Simulation summary

* M'-type lutetium tantalate, -1% biaxial strain parallel to (100): DFT-HSE06 calculated energy gap 5.64 eV
* InAl₃Sb₃As [P3m1], +2% biaxial strain parallel to (112̄0), zero out-of-plane strain: DFT-HSE06 calculated energy gap 0.23 eV
* Pd₄Co₄Si₃Ge [I4mm], in the unit cell of Pd₄Pt₄Si₃Ge: DFT-HSE06 calculated energy gap 0.00 eV
* Zr4PtCu [I422], +1% biaxial strain in the (100) plane: WC calculated energy gap 0.00 eV
* MgSnCSe [Pmm2]: HSE06@PBE calculated energy gap 1.04 eV
* TlAgPtF6 [P312]: DD-r²SCANH calculated energy gap 5.02 eV
* KScTe₂ [R3̄m], in the unit cell of RbScTe₂: DFT-HSE06 calculated energy gap 1.64 eV
* LaFeSi₂ [Cmcm]: DFT-HSE06 calculated energy gap 0.00 eV
* ordered RhIn₀.₂Al₀.₈ [P4/mmm]: DFT-r2SCAN calculated energy gap 0.00 eV
* Ti₅Pt [Cmmm], +2% [010] uniaxial strain: DFT-r2SCAN calculated energy gap 0.00 eV
* PtNi₂In [I4̄m2]: AM05 calculated energy gap 0.00 eV
* V₂Co [P3̄m1]: DFT-PBEsol calculated energy gap 0.00 eV
* Rb2Sn3Te5 [C2/m]: DFT-r2SCAN calculated energy gap 0.20 eV
* VTi₃S₄Te₄ [P3m1]: DFT-HSE06 calculated energy gap 0.00 eV
* Ga₅B₃N₇P [P3m1]: DFT-HSE06 calculated energy gap 0.00 eV
* YC [Cmcm], on the lattice of YB: DFT-HSE06 calculated energy gap 0.00 eV